Simulation summary

Within PBEsol, TiFe2Ga in Fm-3m is found to have a net magnetic moment μ of 0.22 Bohr magnetons per atom.

Within EV93, KLaSSe in R3m is found to have a calculated Eg (direct) of 3.130 eV.

BaHfAu2Ga2 in Amm2 was studied in r2SCAN, where its lattice constant a equals 7.887 Å, its lattice parameter b equals 4.470 Å, its lattice constant c equals 7.766 Å, its crystallographic density Dx equals 10.30 g/cm^3, its mean nearest-neighbour (NN) spacing equals 2.805 Å and its average bond length from Hf to its 12 closest atoms equals 2.961 Å.

Within HSE06+D3(BJ), ZrPt3S8 in P-3m1 is found to have a formation energy of -0.79 eV per atom.

YZrP2 in R-3m was studied in PBEsol, where its formation energy equals -1.58 eV per atom.

Within MS2, BaTaNbF6 in P312 (remark: doubtful: it includes the strain energy of another functional's geometry) is found to have an E_mix (ref. BaTa2F6 and BaNb2F6, both P-31m) of -2.421 meV per atom.

Within optPBE-vdW, Ga3AsSb2 in P3m1 is found to have a density of states N(E) averaged over approximately EF ± 0.2 eV of 0.049 states/eV per atom.

Within PBEsol, SrGaAlTe4 in P4/nbm is found to have a cell volume per atom of 31.7 A^3/atom.

YTiRh2 in P4/mmm was studied in LDA, where its density of states N(E) averaged over approximately EF ± 0.2 eV equals 0.878 states/eV per atom and its mean carrier speed at the Fermi energy equals 2.979 10⁵ m/s.

Within PBEsol, Hg4Sn3PbS4 in P3m1 is found to have a C44 of 15.60 GPa, a highest phonon frequency at q = 0 for the cell used in the calculation of 216.6 cm^-1, a polycrystalline Poisson's ratio ν (Hill average) of 0.329, a longitudinal acoustic velocity (polycrystalline average) of 2.303 km/s, a S-wave velocity of the polycrystalline material of 1.161 km/s and an elastic Debye temperature θD of 132.0 K.

HfZr3C2N2 in Pmmm (on the lattice of HfTi3C2N2) was studied in r2SCAN, where its electron-phonon coupling constant λ equals 0.385 and its electron mean free path at room temperature equals 15.07 nm.

TiMnCoSn in F-43m (+1.5% biaxial strain in the (001) plane) was studied in HSE06 (remark: without LO-TO splitting), where its highest Γ-point phonon frequency equals 289 cm^-1.

Sr2CdTeO6 in Fm-3m was studied in MACE-MPA-0 (machine-learned potential), where its cell volume per atom equals 14.5 A^3/atom.

Within PET-OMat-S (machine-learned potential), TaCr7 in I4/mmm is found to have a formation energy of 0.05 eV per atom.

Within r2SCAN, Y8Si5C in I-4 (+2.4% biaxial strain in the (001) plane) is found to have a calculated energy gap of 0.00 eV.

Within GFN1-xTB (tight binding), epsilon-Ti2N in P42/mnm (+0.75% uniaxial strain along [110]) (remark: without LO-TO splitting) is found to have a highest Γ-point phonon frequency of 362 cm^-1.